Within transition-state theory on r2SCAN+rVV10, the reaction C2H3O2* + H2O → AcOH + OH* at a full inhibitor layer of acetic acid (bound by AcOH → C2H3O2* + ½ H2; 6.8 per nm²) on bare cobalt(0001) (1.47 nm² surface unit cell, gas-phase pressure of 10 Pa) (remark: this method missed its lab check on layers' densities and losses; an upper limit; from a constrained structure, not a true saddle; other bonds change too; with estimated vibrations) is found to have a log₁₀ of the net reaction rate per surface site (s⁻¹) at 150 °C, side reactions ignored of 1.4, a log₁₀ of the net reaction rate per surface site (s⁻¹) at 250 °C, side reactions ignored of 2.0, a log₁₀ of the net reaction rate per surface site (s⁻¹) at 350 °C, side reactions ignored of 2.3 and a log₁₀ of the net reaction rate per surface site (s⁻¹) at 450 °C, side reactions ignored of 2.5. Within transition-state theory on optB88-vdW//r2SCAN+rVV10, the reaction Ru(dmbd)(CO)2* + H2 → Ru(dmbd)(CO)(H2)* + CO on a-HfO2 surface terminated by OH (6.7 nm⁻²), with Ru(dmbd)(CO)2 chemisorbed through loss of CO from Ru(dmbd)(CO)3 (1.19 nm² surface unit cell, gas-phase pressure of 10 Pa) (remark: not checked against measurements; one patch of a glass that a learned potential made; the ligand could probably leave far faster unaided; the precursor's own reaction is doubtful; with estimated vibrations) is found to have a log₁₀ of the net reaction rate per surface site (s⁻¹) at 150 °C, side reactions ignored of -15.7, a log₁₀ of the net reaction rate per surface site (s⁻¹) at 250 °C, side reactions ignored of -11.9, a log₁₀ of the net reaction rate per surface site (s⁻¹) at 350 °C, side reactions ignored of -9.2 and a log₁₀ of the net reaction rate per surface site (s⁻¹) at 450 °C, side reactions ignored of -7.3. The reaction HfCp(NMe2)3 → Hf(C5H5)(NMe2)2* + NMe2* (HfCp(NMe2)3 = (cyclopentadienyl)tris(dimethylamido)hafnium) at a full inhibitor layer of butanethiol (bound by BuSH → C4H9S* + ½ H2; 6.1 per nm²), less one molecule per cell, on bare tungsten(110) (1.48 nm² surface unit cell, gas-phase pressure of 10 Pa) was studied in transition-state theory on optB88-vdW//r2SCAN+rVV10 (remark: not checked against measurements; from a constrained structure, not a true saddle; the final products' energy is unknown; the reference layer relaxed to a lower form; with estimated vibrations), where its log₁₀ of the net reaction rate per surface site (s⁻¹) at 150 °C, side reactions ignored equals -68.6, its log₁₀ of the net reaction rate per surface site (s⁻¹) at 250 °C, side reactions ignored equals -56.8 and its log₁₀ of the net reaction rate per surface site (s⁻¹) at 350 °C, side reactions ignored equals -48.8. The reaction O-[C3H9Si]* + InMe3 → O-InMe2* + [C3H9Si]Me (InMe3 = trimethylindium) at a full inhibitor layer of (dimethylamino)trimethylsilane (bound by SiMe3(NMe2) + H* → SiC3H9* + C2H7N; 2.7 per nm²) on amorphous Al2O3 film surface with an areal OH density of 7.2/nm² (1.11 nm² surface unit cell, gas-phase pressure of 10 Pa) was studied in transition-state theory on rev-vdW-DF2//r2SCAN+rVV10 (remark: not checked against measurements; one patch of a glass that a learned potential made; the slab has a lower form; with estimated vibrations), where its log₁₀ of the net reaction rate per surface site (s⁻¹) at 150 °C, side reactions ignored equals -17.9, its log₁₀ of the net reaction rate per surface site (s⁻¹) at 250 °C, side reactions ignored equals -14.7 and its log₁₀ of the net reaction rate per surface site (s⁻¹) at 350 °C, side reactions ignored equals -12.5. The reaction N-H* + Hf(NMe2)4 → N-Hf(NMe2)3* + HNMe2 (Hf(NMe2)4 = tetrakis(dimethylamido)hafnium) at a full inhibitor layer of pinacolborane (bound by HBpin + H* → BC6H12O2* + H2; 1.7 per nm²), less one molecule per cell, on non-crystalline Si3N4 with 4.3 surface NH2 and 4.3 surface NH per square nanometer (1.16 nm² surface unit cell, gas-phase pressure of 10 Pa) was studied in transition-state theory on optB88-vdW//r2SCAN+rVV10 (remark: not checked against measurements; crowded by its periodic images; its edge-sharing tetrahedra may be unusually reactive; one patch of a glass that a learned potential made; the slab has a lower form; with estimated vibrations), where its log₁₀ of the net reaction rate per surface site (s⁻¹) at 150 °C, side reactions ignored equals 4.1, its log₁₀ of the net reaction rate per surface site (s⁻¹) at 250 °C, side reactions ignored equals 3.6 and its log₁₀ of the net reaction rate per surface site (s⁻¹) at 350 °C, side reactions ignored equals 1.9. The reaction Ru(EtCp)2 → C14H17Ru* + H* (by C-H scission; Ru(EtCp)2 = bis(ethylcyclopentadienyl)ruthenium) at a full inhibitor layer of isopropanol (bound by iPrOH → C3H7O* + ½ H2; 3.4 per nm²) on bare copper(111) (1.48 nm² surface unit cell, gas-phase pressure of 10 Pa) was studied in transition-state theory on rev-vdW-DF2//r2SCAN+rVV10 (remark: not checked against measurements; assumes that the H is carried off; the inhibitors move aside, over an unknown barrier; with estimated vibrations), where its log₁₀ of the net reaction rate per surface site (s⁻¹) at 150 °C, side reactions ignored equals -18.1, its log₁₀ of the net reaction rate per surface site (s⁻¹) at 250 °C, side reactions ignored equals -14.8 and its log₁₀ of the net reaction rate per surface site (s⁻¹) at 350 °C, side reactions ignored equals -12.4. The reaction O-H* + HfCl4 → O-HfCl3* + HCl at a full inhibitor layer of benzoic acid (bound by PhCOOH + OH* → C7H5O2* + H2O; 3.4 per nm²), less one molecule per cell, on amorphous SiO2 film surface with an areal OH density of 4.1/nm² (1.45 nm² surface unit cell, gas-phase pressure of 10 Pa) was studied in transition-state theory on rev-vdW-DF2//r2SCAN+rVV10 (remark: not checked against measurements; one patch of a glass that a learned potential made; the slab has a lower form; with estimated vibrations), where its log₁₀ of the net reaction rate per surface site (s⁻¹) at 150 °C, side reactions ignored equals -0.3, its log₁₀ of the net reaction rate per surface site (s⁻¹) at 250 °C, side reactions ignored equals 0.8 and its log₁₀ of the net reaction rate per surface site (s⁻¹) at 350 °C, side reactions ignored equals 0.5. The reaction C6H11O* + H* → C6H12O at a full inhibitor layer of 3-hexyne (bound by hexyne + H* → C6H11*; 2.8 per nm²) on wurtzite CoO(0001) with 5.7 bridging OH per nm² (a model of cobalt's native oxide) (1.40 nm² cell) was studied in transition-state theory on HSE06-D3(BJ)//r2SCAN+rVV10 (remark: r2SCAN+rVV10 missed its lab check on layers' densities and losses; the saddle may be that of another motion), where its log₁₀ of the net reaction rate per surface site (s⁻¹) at 150 °C, side reactions ignored equals -11.0, its log₁₀ of the net reaction rate per surface site (s⁻¹) at 250 °C, side reactions ignored equals -5.3, its log₁₀ of the net reaction rate per surface site (s⁻¹) at 350 °C, side reactions ignored equals -1.9 and its log₁₀ of the net reaction rate per surface site (s⁻¹) at 450 °C, side reactions ignored equals 0.4. Within transition-state theory on rev-vdW-DF2//r2SCAN+rVV10, the reaction AlCl3 → AlCl2* + Cl* at a full inhibitor layer of butanethiol (bound by BuSH → C4H9S* + ½ H2; 5.9 per nm²) on bare molybdenum(110) (1.54 nm² surface unit cell, gas-phase pressure of 10 Pa) (remark: not checked against measurements; from a constrained structure, not a true saddle; other bonds change too; the inhibitors move aside, over an unknown barrier; the top may be a constrained point on the way into the layer; with estimated vibrations) is found to have a log₁₀ of the net reaction rate per surface site (s⁻¹) at 150 °C, side reactions ignored of -28.1, a log₁₀ of the net reaction rate per surface site (s⁻¹) at 250 °C, side reactions ignored of -22.6 and a log₁₀ of the net reaction rate per surface site (s⁻¹) at 350 °C, side reactions ignored of -18.9. The reaction [C6H17N2Si]* + Ru(cymene)(chd) → [C6H17N2Si]Ru(cymene)* + chd (Ru(cymene)(chd) = (1,3-cyclohexadiene)(p-cymene)ruthenium) at a full inhibitor layer of bis(dimethylamino)dimethylsilane (bound by SiMe2(NMe2)2 → SiC6H17N2* + ½ H2; 1.9 per nm²) on bare ruthenium(0001) (1.57 nm² surface unit cell, gas-phase pressure of 10 Pa) was studied in transition-state theory on r2SCAN+rVV10 (remark: not checked against measurements; no saddle was found; the products lie above the transition state; with estimated vibrations), where its log₁₀ of the net reaction rate per surface site (s⁻¹) at 150 °C, side reactions ignored equals -30.1, its log₁₀ of the net reaction rate per surface site (s⁻¹) at 250 °C, side reactions ignored equals -24.0 and its log₁₀ of the net reaction rate per surface site (s⁻¹) at 350 °C, side reactions ignored equals -19.9. The reaction Mo(MeCp)(CO)2(NO) → Mo(MeCp)(CO)2(NO)* (between the inhibitors; Mo(MeCp)(CO)2(NO) = dicarbonyl(methylcyclopentadienyl)(nitrosyl)molybdenum) at a full inhibitor layer of bis(dimethylamino)dimethylsilane (bound by SiMe2(NMe2)2 → SiC4H12N* + C2H6N*; 1.1 per nm²) on clean TiN(100) (1.78 nm² surface unit cell, gas-phase pressure of 10 Pa) was studied in transition-state theory on rev-vdW-DF2//r2SCAN+rVV10 (remark: not checked against measurements; from a constrained structure, not a true saddle; its electronic state is in doubt; the top may be a constrained point on the way into the layer; the top may be too high; with estimated vibrations), where its log₁₀ of the net reaction rate per surface site (s⁻¹) at 150 °C, side reactions ignored equals -2.7. The reaction [C6H6N]* + MoCl5 → Cl* + [C6H6N]MoCl4 at a full inhibitor layer of aniline (bound by aniline → C6H6N* + H*; 3.6 per nm²) on CoSi2(111) (bare, Si-Co-Si termination) (1.10 nm² surface unit cell, gas-phase pressure of 10 Pa) was studied in transition-state theory on r2SCAN+rVV10 (remark: not checked against measurements; an unconfirmed saddle; the adsorbed precursor is ionized, so this holds only at about one per cell; with estimated vibrations), where its log₁₀ of the net reaction rate per surface site (s⁻¹) at 250 °C, side reactions ignored equals -7.1, its log₁₀ of the net reaction rate per surface site (s⁻¹) at 400 °C, side reactions ignored equals -6.0 and its log₁₀ of the net reaction rate per surface site (s⁻¹) at 550 °C, side reactions ignored equals -5.2. Within transition-state theory on r2SCAN+rVV10, the reaction Ge-H* + SiCl4 → Ge-Cl* + SiHCl3 on Si0.5Ge0.5(100)-(2×1):H (1 H per dimer atom) (1.22 nm² surface unit cell, gas-phase pressure of 10 Pa) (remark: this method missed its lab check on sticking probabilities; one random arrangement of the alloy) is found to have a log₁₀ of the net reaction rate per surface site (s⁻¹) at 150 °C, side reactions ignored of -15.1, a log₁₀ of the net reaction rate per surface site (s⁻¹) at 250 °C, side reactions ignored of -12.2, a log₁₀ of the net reaction rate per surface site (s⁻¹) at 350 °C, side reactions ignored of -10.1 and a log₁₀ of the net reaction rate per surface site (s⁻¹) at 450 °C, side reactions ignored of -8.6. Within transition-state theory on HSE06-D3(BJ)//r2SCAN+rVV10, the reaction Mo(PhEt)(PhEt·H)* + H2 → MoH(PhEt)(PhEt·H)* + H* (with that H on an atom that held the fragment) on a-Ta2O5/O-Mo(PhEt)(PhEt·H)* with 4.7 OH nm⁻², formed via O-H* + Mo(PhEt)2 → O-Mo(PhEt)(PhEt·H)* (1.27 nm² surface unit cell, gas-phase pressure of 10 Pa) (remark: not checked against measurements; a higher saddle may lie on the way; a lower path may exist; includes a rearrangement of the surface; its electronic state is in doubt; one patch of a glass that a learned potential made; the adsorbed and transition states count from slightly different forms of the surface; the precursor's own reaction is doubtful; the product can fall back, so it assumes a further step that takes 1 s; the reference surface isn't in its lowest form; the slab has a lower form; the surface rearranged as it relaxed; with estimated vibrations) is found to have a log₁₀ of the net reaction rate per surface site (s⁻¹) at 150 °C, side reactions ignored of -19.6, a log₁₀ of the net reaction rate per surface site (s⁻¹) at 250 °C, side reactions ignored of -17.5, a log₁₀ of the net reaction rate per surface site (s⁻¹) at 350 °C, side reactions ignored of -16.1 and a log₁₀ of the net reaction rate per surface site (s⁻¹) at 450 °C, side reactions ignored of -15.1. The reaction Si-H* + MoOCl4 → Si-(MoOCl4·H)* on H/Si(100)-(2×1) at one H per dimer atom (1.18 nm² surface unit cell, gas-phase pressure of 10 Pa) was studied in transition-state theory on r2SCAN+rVV10 (remark: this method missed its lab check on sticking probabilities; a higher saddle may lie on the way; an electron probably moves on adsorption; the product can fall back, so it assumes a further step that takes 1 s; with estimated vibrations), where its log₁₀ of the net reaction rate per surface site (s⁻¹) at 150 °C, side reactions ignored equals -7.6, its log₁₀ of the net reaction rate per surface site (s⁻¹) at 250 °C, side reactions ignored equals -8.6, its log₁₀ of the net reaction rate per surface site (s⁻¹) at 350 °C, side reactions ignored equals -9.2 and its log₁₀ of the net reaction rate per surface site (s⁻¹) at 450 °C, side reactions ignored equals -9.6. The reaction [C5H7O2]* + HfCl4 → Cl* + [C5H7O2]HfCl3* at a full inhibitor layer of acetylacetone (enol) (bound by Hacac + OH* → C5H7O2* + H2O; 2.8 per nm²), less one molecule per cell, on Cu2O(100) with 5.6×10¹⁴ cm⁻² bridging OH (copper native oxide model) (1.43 nm² surface unit cell, gas-phase pressure of 10 Pa) was studied in transition-state theory on rev-vdW-DF2//r2SCAN+rVV10 (remark: not checked against measurements; from a constrained structure, not a true saddle; in the adsorbed product the ligand only bridges to the surface; no saddle was found; the product can fall back, so it assumes a further step that takes 1 s; with estimated vibrations), where its log₁₀ of the net reaction rate per surface site (s⁻¹) at 150 °C, side reactions ignored equals -5.5, its log₁₀ of the net reaction rate per surface site (s⁻¹) at 250 °C, side reactions ignored equals -4.4 and its log₁₀ of the net reaction rate per surface site (s⁻¹) at 350 °C, side reactions ignored equals -4.2. The reaction O-H* + Hf(NMe2)4 → O-Hf(NMe2)3* + HNMe2 (Hf(NMe2)4 = tetrakis(dimethylamido)hafnium) at a full inhibitor layer of aniline (bound by aniline + OH* → C6H6N* + H2O; 3.3 per nm²), less one molecule per cell, on hydroxylated (0001) surface of hexagonal La2O3 with 10.0 OH groups per nm² (1.20 nm² surface unit cell, gas-phase pressure of 10 Pa) was studied in transition-state theory on HSE06-D3(BJ)//r2SCAN+rVV10 (remark: not checked against measurements; the slab has a lower form; the surface has many forms, and lower ones may exist; with estimated vibrations), where its log₁₀ of the net reaction rate per surface site (s⁻¹) at 150 °C, side reactions ignored equals -6.8, its log₁₀ of the net reaction rate per surface site (s⁻¹) at 250 °C, side reactions ignored equals -6.7 and its log₁₀ of the net reaction rate per surface site (s⁻¹) at 350 °C, side reactions ignored equals -6.6. The reaction Hf(NMe2)4 → Hf(NMe2)3* + NMe2* (Hf(NMe2)4 = tetrakis(dimethylamido)hafnium) at a full inhibitor layer of 3-hexyne (bound by hexyne → C6H9* + ½ H2; 3.2 per nm²), less one molecule per cell, on bare TaN(100), cubic phase, distorted (1.54 nm² surface unit cell, gas-phase pressure of 10 Pa) was studied in transition-state theory on rev-vdW-DF2//r2SCAN+rVV10 (remark: not checked against measurements; from a constrained structure, not a true saddle; its electronic state is in doubt; the ideal slab's distortion is peculiar to this cell; the product can fall back, so it assumes a further step that takes 1 s; with estimated vibrations), where its log₁₀ of the net reaction rate per surface site (s⁻¹) at 150 °C, side reactions ignored equals -24.3, its log₁₀ of the net reaction rate per surface site (s⁻¹) at 250 °C, side reactions ignored equals -23.9 and its log₁₀ of the net reaction rate per surface site (s⁻¹) at 350 °C, side reactions ignored equals -23.6. Within transition-state theory on optB88-vdW//r2SCAN+rVV10, the reaction Ru(tmm)(CO)3 → Ru(tmm)(CO)2* + CO (Ru(tmm)(CO)3 = tricarbonyl(trimethylenemethane)ruthenium) at a full inhibitor layer of ethanol (bound by EtOH + OH* → C2H5O* + H2O; 3.4 per nm²), less one molecule per cell, on amorphous MoO3 with 4.1 OH per nm² (a model of molybdenum's native oxide) (1.46 nm² cell, gas at 10 Pa) (remark: not checked against measurements; from a constrained structure, not a true saddle; one patch of a glass that a learned potential made; with estimated vibrations) is found to have a log₁₀ of the net reaction rate per surface site (s⁻¹) at 150 °C, side reactions ignored of -7.4, a log₁₀ of the net reaction rate per surface site (s⁻¹) at 250 °C, side reactions ignored of -5.9 and a log₁₀ of the net reaction rate per surface site (s⁻¹) at 350 °C, side reactions ignored of -4.9. Within transition-state theory on optB88-vdW//r2SCAN+rVV10, the reaction Hf(NMe2)4 → Hf(NMe2)3* + NMe2* (Hf(NMe2)4 = tetrakis(dimethylamido)hafnium) at a full inhibitor layer of aniline (bound by aniline → C6H6N* + H*; 2.7 per nm²), less one molecule per cell, on clean NiSi(010) (Pnma setting, b the shortest axis) (1.13 nm² surface unit cell, gas-phase pressure of 10 Pa) (remark: not checked against measurements; an unconfirmed saddle; the product can fall back, so it assumes a further step that takes 1 s; the slab has a lower form; with estimated vibrations) is found to have a log₁₀ of the net reaction rate per surface site (s⁻¹) at 150 °C, side reactions ignored of -7.2, a log₁₀ of the net reaction rate per surface site (s⁻¹) at 250 °C, side reactions ignored of -9.6 and a log₁₀ of the net reaction rate per surface site (s⁻¹) at 350 °C, side reactions ignored of -11.4. The reaction O-H* + TiCl4 → O-TiCl3* + HCl at a full inhibitor layer of acetylacetone (enol) (bound by Hacac + OH* → C5H7O2* + H2O; 2.0 per nm²) on amorphous TiO2 film surface with an areal OH density of 4.1/nm² (1.46 nm² surface unit cell, gas-phase pressure of 10 Pa) was studied in transition-state theory on rev-vdW-DF2//r2SCAN+rVV10 (remark: not checked against measurements; from a constrained structure, not a true saddle; one patch of a glass that a learned potential made; the products lie above the transition state; with estimated vibrations), where its log₁₀ of the net reaction rate per surface site (s⁻¹) at 150 °C, side reactions ignored equals 4.2, its log₁₀ of the net reaction rate per surface site (s⁻¹) at 250 °C, side reactions ignored equals 4.0 and its log₁₀ of the net reaction rate per surface site (s⁻¹) at 350 °C, side reactions ignored equals 3.7. Within transition-state theory on HSE06-D3(BJ)//r2SCAN+rVV10, the reaction HfCl4 → HfCl3* + Cl* at a full inhibitor layer of butanethiol (bound by BuSH + OH* → C4H9S* + H2O; 5.5 per nm²) on hydroxylated wurtzite ZnO(0001), with 5.6 bridging OH per nm² (1.44 nm² cell, gas at 10 Pa) (remark: not checked against measurements; a higher saddle may lie on the way; an unconfirmed saddle; in the adsorbed product the ligand only bridges to the surface; other bonds change too; the polar slab has an unscreened field; the product can fall back, so it assumes a further step that takes 1 s; with estimated vibrations) is found to have a log₁₀ of the net reaction rate per surface site (s⁻¹) at 150 °C, side reactions ignored of -31.1, a log₁₀ of the net reaction rate per surface site (s⁻¹) at 250 °C, side reactions ignored of -27.7 and a log₁₀ of the net reaction rate per surface site (s⁻¹) at 350 °C, side reactions ignored of -25.4. The reaction Mo(CO)2(NO)* + H2 → Mo(CO)(NO)(H2)* + CO (with further changes of bonds, with the co-reactant's H-H bond parted) on hydroxylated monoclinic ZrO2(-111), with 4.5 bridging OH per nm², carrying the product of O-H* + Mo(MeCp)(CO)2(NO) → O-Mo(CO)2(NO)* + MeCpH (1.33 nm² surface unit cell, gas-phase pressure of 10 Pa) was studied in transition-state theory on r2SCAN+rVV10 (remark: not checked against measurements; other bonds change too; the reference surface relaxed to a lower form), where its log₁₀ of the net reaction rate per surface site (s⁻¹) at 150 °C, side reactions ignored equals -8.1, its log₁₀ of the net reaction rate per surface site (s⁻¹) at 250 °C, side reactions ignored equals -6.0, its log₁₀ of the net reaction rate per surface site (s⁻¹) at 350 °C, side reactions ignored equals -4.5 and its log₁₀ of the net reaction rate per surface site (s⁻¹) at 450 °C, side reactions ignored equals -3.5.